First-principles data

Q: What does rev-vdW-DF2 give for C2Sn5Pb (Pmm2, No. 25) (remark: doubtful: it includes the strain energy of another functional's geometry)?
A: The ΔH_mix relative to CPb3 (Pmmn) and CSn3 (Pmmn) is 27.12 meV per atom.